{"formula": "methylated amorphous SiO2 (a model of SiOCH), with 2.8 Si-CH3 and 1.4 OH per nm²", "case": "bis(ethylcyclopentadienyl)ruthenium adsorbed on a full inhibitor layer of HCOOH (bound by HCOOH + OH* → CHO2* + H2O; 1.4 per nm²), 1.45 nm² cell", "xc": "r2SCAN+rVV10", "remark": "one patch of a glass that a learned potential made; the slab may have a lower form", "nearest-neighbor distance from the molecule's H to surface Si [Å]": 2.89, "height of the precursor Ru atom above the topmost heavy atom of the undisturbed layer [Å]": 1.4, "Bader charge of the adsorbate [e]": 0.02}